[r²SCAN+rVV10] pristine W(110), reaction [C2H3O2]* + MoCl5 → Cl* + [C2H3O2]MoCl4* at a full inhibitor layer of acetic acid (bound by AcOH → C2H3O2* + ½ H2; 7.4 per nm²), surface cell area 1.48 nm²: Bader net atomic charge of the reacting W at the saddle point = 0.41 e, Bader net atomic charge of the reacting O at the saddle point = -1.23 e, Bader net atomic charge of the reacting Mo at the saddle point = 1.96 e, Bader net atomic charge of the reacting Cl at the saddle point = -0.62 e